LDA on r2SCAN+rVV10 geometries run on isolated slab with 2 metal-atom layers built from bulk ferroelectric Pca21 Hf0.5Zr0.5O2 in the (111) orientation, polarization along the c axis, alternating Hf/Zr layers, per 45 Å² surface cell: 4 adsorbed H2O per side, 1 H⁺ moved from the positive to the negative side (remark: not checked against measurements; some molecules are loosely bound and turn easily; sensitive to the arrangement of H) finished: difference in vacuum energy level, positively poled face minus negatively poled face = 0.99 eV
r2SCAN on r2SCAN+rVV10 geometries run on isolated slab with 7 metal-atom layers built from bulk ferroelectric Pca21 ZrO2 in the (011) orientation, bulk polarization along c, pristine surfaces (remark: not checked against measurements; it may have no barrier to the lower form; only metastable) finished: difference in vacuum energy level, positively poled face minus negatively poled face = -1.64 eV
r2SCAN+rVV10 run on isolated HfO2(111) slab of 5 cation planes constructed from the rhombohedral R3 phase, indexed on a 5.1 × 5.1 × 5.1 Å cell, with 1 × (OH⁻ added on the positive face and H⁺ added on the negative face) per 44 Å² cell, faces named by its polarization as cut (remark: not checked against measurements; the film left that phase as it relaxed, and what it became depends on the search; sensitive to the arrangement of H) finished: difference in vacuum energy level, positively poled face minus negatively poled face = 0.54 eV